Computed values

Calculations on the Al4ScY5(110) surface [P4/mmm] (thickness t = 5.0 Å) with BEEF-vdW (remark: doubtful: it includes the strain energy of another functional's geometry) yield a γ_surf of 1.15 J m-2. Calculations on AuAg2In [I4/mmm] with DFT (PBEsol) yield an average DOS within approximately ±0.2 eV of the Fermi level of 0.300 states/eV per atom, an average v_F of 11.40 10⁵ m/s, a G_VRH of 26.95 GPa, a modulus of elasticity (Hill average) of 75.01 GPa, a c11 of 135.8 GPa and a c12 of 114.9 GPa.